First-principles data

crystal	symmetry	method	result
(HBr)2(Se2Br2)	P1	r2SCAN+rVV10	E_f -0.15 eV per atom
RbTlSnBr4	I4mm	r2SCAN+rVV10	E_f -1.14 eV per atom
PdAuAl	P-1, triclinic	r²SCAN	optical reflectivity R at 450 nm 51 %; optical reflectivity R at 550 nm 57 %; optical reflectivity R at 633 nm 61 %; optical reflectivity R at 650 nm 62 %
BaAu2GaSn	P4/nmm	r²SCAN	L* 83; CIE 1976 a* coordinate 0.00; CIE 1976 b* coordinate 4; C*_ab 4